Calculated properties

Task: estimate the r2SCAN meta-GGA result for Pd6 Sc5 Zr1 (space group Immm).
Answer: first-neighbor distance r(Zr–Pd) 2.83 angstrom and first-neighbor distance r(Sc–Pd) 2.85 angstrom

Task: estimate the r2SCAN meta-GGA result for Mn3 Se2 Sn2 (space group R-3m).
Answer: first-neighbor distance r(Mn–Se) 2.43 angstrom and first-neighbor distance r(Mn–Sn) 2.91 angstrom

Q: What does r2SCAN+rVV10 give for C10H14F3NO3S (space group P2_1)?
A: The first-neighbor distance r(H–N) is 1.03 angstrom, the first-neighbor distance r(C–H) is 1.08 angstrom, the first-neighbor distance r(C–O) is 1.21 angstrom, the nearest-neighbour spacing d(C–C) is 1.33 angstrom, the first-neighbor distance r(C–F) is 1.35 angstrom and the first-neighbor distance r(O–S) is 1.50 angstrom.

Q: What does r2SCAN+rVV10 give for Tl2SnTeSe (space group P21/m)?
A: The first-neighbor distance r(Sn–Se) is 2.67 angstrom, the first-neighbor distance r(Sn–Te) is 2.96 angstrom and the first-neighbor distance r(Tl–Se) is 3.01 angstrom.

Task: estimate the r2SCAN meta-GGA result for As1 Ca1 Co2 N1 (space group Cmcm).
Answer: first-neighbor distance r(Co–N) 1.77 angstrom, first-neighbor distance r(Co–As) 2.36 angstrom and first-neighbor distance r(Ca–N) 2.54 angstrom

Q: What does r2SCAN meta-GGA give for CaBi2GaO6 (space group R3)?
A: The first-neighbor distance r(Ga–O) is 1.97 angstrom, the first-neighbor distance r(Ca–O) is 2.26 angstrom and the first-neighbor distance r(Bi–O) is 2.27 angstrom.

Q: What does r2SCAN+rVV10 give for C7H13N5 (space group P-1)?
A: The first-neighbor distance r(H–N) is 1.06 angstrom, the first-neighbor distance r(C–H) is 1.09 angstrom, the nearest-neighbour spacing d(N–N) is 1.31 angstrom and the first-neighbor distance r(C–N) is 1.33 angstrom.

Task: estimate the r2SCAN meta-GGA result for Hf2PdAg3 (space group P4mm).
Answer: first-neighbor distance r(Hf–Pd) 2.80 angstrom, first-neighbor distance r(Hf–Ag) 2.81 angstrom and nearest-neighbour spacing d(Ag–Ag) 2.85 angstrom

Task: estimate the r2SCAN meta-GGA result for Cu2 La2 Pd5 (space group P4/mmm).
Answer: nearest-neighbour spacing d(Cu–Cu) 2.28 angstrom, first-neighbor distance r(Pd–Cu) 2.52 angstrom, first-neighbor distance r(La–Pd) 2.96 angstrom, nearest-neighbour spacing d(Pd–Pd) 2.96 angstrom and first-neighbor distance r(La–Cu) 3.20 angstrom

Q: What does r2SCAN meta-GGA give for SrRhSi2 (space group P21/m)?
A: The first-neighbor distance r(Rh–Si) is 2.38 angstrom, the nearest-neighbour spacing d(Si–Si) is 2.49 angstrom and the first-neighbor distance r(Sr–Si) is 3.10 angstrom.

Task: estimate the r2SCAN meta-GGA result for In1 Ni2 Ta1 (space group P4/mmm).
Answer: first-neighbor distance r(Ni–Ta) 2.58 angstrom and first-neighbor distance r(Ni–In) 2.81 angstrom

Q: What does r2SCAN+U give for Mn5 Nb1 O24 P6 (space group P1)?
A: The first-neighbor distance r(P–O) is 1.49 angstrom, the first-neighbor distance r(Mn–O) is 1.87 angstrom and the first-neighbor distance r(Nb–O) is 1.89 angstrom.

Q: What does r2SCAN+rVV10 give for C7H12AgNO3S (space group C2)?
A: The first-neighbor distance r(N–H) is 1.02 angstrom, the first-neighbor distance r(C–H) is 1.09 angstrom, the first-neighbor distance r(C–O) is 1.24 angstrom, the first-neighbor distance r(C–S) is 1.80 angstrom and the first-neighbor distance r(Ag–O) is 2.24 angstrom.

Q: What does r2SCAN meta-GGA give for Nb2 Ni1 Si2 (space group Immm)?
A: The first-neighbor distance r(Ni–Si) is 2.25 angstrom and the first-neighbor distance r(Nb–Si) is 2.66 angstrom.

Q: What does r2SCAN meta-GGA give for Gd2 Pd1 Pt3 Sn2 (space group P3m1)?
A: The first-neighbor distance r(Pt–Sn) is 2.73 angstrom, the first-neighbor distance r(Pd–Sn) is 2.75 angstrom and the first-neighbor distance r(Gd–Pt) is 3.00 angstrom.

Task: estimate the r2SCAN+U result for CaCo3Si4O12 (space group P1).
Answer: first-neighbor distance r(Si–O) 1.59 angstrom, first-neighbor distance r(Co–O) 2.01 angstrom and first-neighbor distance r(Ca–O) 2.28 angstrom

Task: estimate the r2SCAN meta-GGA result for Au8 Zn1 (space group I4/mmm).
Answer: first-neighbor distance r(Au–Zn) 2.83 angstrom and nearest-neighbour spacing d(Au–Au) 2.84 angstrom

Task: estimate the r2SCAN meta-GGA result for Y3TiPd12 (space group P4/mmm).
Answer: nearest-neighbour spacing d(Pd–Pd) 2.72 angstrom, first-neighbor distance r(Ti–Pd) 2.72 angstrom and first-neighbor distance r(Y–Pd) 2.86 angstrom

Task: estimate the r2SCAN+rVV10 result for Ce1 Na2 Se4 Y1 (space group P2/m).
Answer: first-neighbor distance r(Y–Se) 2.88 angstrom, first-neighbor distance r(Ce–Se) 2.96 angstrom and first-neighbor distance r(Na–Se) 2.99 angstrom

Q: What does r2SCAN meta-GGA give for LaCo12B6 (space group R-3m)?
A: The first-neighbor distance r(Co–B) is 2.02 angstrom and the first-neighbor distance r(La–B) is 3.06 angstrom.

Task: estimate the r2SCAN+rVV10 result for H2 I4 La1 Nd1 (space group P-6m2).
Answer: first-neighbor distance r(La–H) 2.40 angstrom, first-neighbor distance r(Nd–H) 2.40 angstrom, first-neighbor distance r(Nd–I) 3.22 angstrom and first-neighbor distance r(La–I) 3.26 angstrom

Task: estimate the r2SCAN meta-GGA result for Ca3 Nb1 Pd12 (space group P4/mmm).
Answer: first-neighbor distance r(Nb–Pd) 2.73 angstrom, nearest-neighbour spacing d(Pd–Pd) 2.73 angstrom and first-neighbor distance r(Ca–Pd) 2.84 angstrom

Q: What does r2SCAN meta-GGA give for Mn1 Ru1 Si1 V1 (space group F-43m)?
A: The first-neighbor distance r(Mn–Si) is 2.50 angstrom, the first-neighbor distance r(V–Mn) is 2.50 angstrom and the first-neighbor distance r(V–Ru) is 2.50 angstrom.

Task: estimate the r2SCAN+rVV10 result for RbNbCl6 (space group C2/c).
Answer: first-neighbor distance r(Nb–Cl) 2.36 angstrom and first-neighbor distance r(Rb–Cl) 3.48 angstrom

Q: What does r2SCAN+U give for Cr1 Cu2 F9 Tl3 (space group C2/m)?
A: The first-neighbor distance r(Cr–F) is 1.91 angstrom, the first-neighbor distance r(Cu–F) is 1.99 angstrom and the first-neighbor distance r(Tl–F) is 2.74 angstrom.

Task: estimate the r2SCAN+rVV10 result for Ge1 O3 Tl2 (space group Cmc2_1).
Answer: first-neighbor distance r(Ge–O) 1.72 angstrom and first-neighbor distance r(Tl–O) 2.49 angstrom

Task: estimate the r2SCAN+U result for F12 Mn3 Na1 Rb2 (space group P-1).
Answer: first-neighbor distance r(Mn–F) 1.82 angstrom, first-neighbor distance r(Na–F) 2.25 angstrom and first-neighbor distance r(Rb–F) 2.79 angstrom

Q: What does r2SCAN meta-GGA give for Ag2 Al3 Au5 (space group C2/c)?
A: The first-neighbor distance r(Au–Al) is 2.54 angstrom and the first-neighbor distance r(Ag–Au) is 2.85 angstrom.

Q: What does r2SCAN meta-GGA give for V2FePt (space group P4/mmm)?
A: The first-neighbor distance r(V–Fe) is 2.48 angstrom and the nearest-neighbour spacing d(Pt–Pt) is 2.72 angstrom.

Q: What does r2SCAN meta-GGA give for CaSbF5 (space group P21/c)?
A: The first-neighbor distance r(Sb–F) is 1.99 angstrom and the first-neighbor distance r(Ca–F) is 2.26 angstrom.

Task: estimate the r2SCAN+rVV10 result for Cl8 Li1 Mg2 Rb3 (space group P-3m1).
Answer: first-neighbor distance r(Mg–Cl) 2.28 angstrom, first-neighbor distance r(Li–Cl) 2.55 angstrom and first-neighbor distance r(Rb–Cl) 3.09 angstrom

Task: estimate the r2SCAN+rVV10 result for Li4Y3UTe8 (space group R-3m).
Answer: first-neighbor distance r(Li–Te) 3.00 angstrom, first-neighbor distance r(Y–Te) 3.08 angstrom and first-neighbor distance r(U–Te) 3.13 angstrom